Simulation summary

According to HSE06, Ca8Rh (Fm-3m) (remark: doubtful: it includes the strain energy of another functional's geometry) has a ΔHf of -0.15 eV/atom.

According to MS1, Ta2Pd4Au3 (C2/m) (remark: doubtful: it includes the strain energy of another functional's geometry) has a ΔHf of -0.41 eV/atom.

At the r²SCAN+rVV10 level, CoPt4Ni4 (I4/mmm) (remark: doubtful: it includes the strain energy of another functional's geometry) shows a ΔHf of -0.06 eV/atom.

At the HSE06 level, RuCo2Ni2Al5 (Cm) (remark: doubtful: it includes the strain energy of another functional's geometry) shows a ΔHf of -0.74 eV/atom.

According to PET-OMAD-S (machine-learned potential), ZnCu3S4 (P-43m) has a ΔHf of -0.34 eV/atom.

At the r²SCAN-L level, Rb2PtH6 (Fm-3m) (remark: doubtful: it includes the strain energy of another functional's geometry) shows a ΔHf of -0.45 eV/atom.

According to optB86b-vdW, cabriite (Pd2CuSn) (remark: doubtful: it includes the strain energy of another functional's geometry) has a ΔHf of -0.34 eV/atom.

According to r2SCAN, In3GaAl2P6 (Cm) has a ΔHf of -0.51 eV/atom.

According to SOGGA, Sr2SbBr (I41/amd) has a ΔHf of -1.49 eV/atom.

At the r2SCAN level, MgCd2S3 (Cmc21) shows a ΔHf of -1.11 eV/atom.

At the PET-OMat-S (machine-learned potential) level, PtCdAg3 (Cm) shows a ΔHf of -0.09 eV/atom.

According to TM, Zr6Co4AgAu (I4/mmm) (remark: doubtful: it includes the strain energy of another functional's geometry) has a ΔHf of -0.24 eV/atom.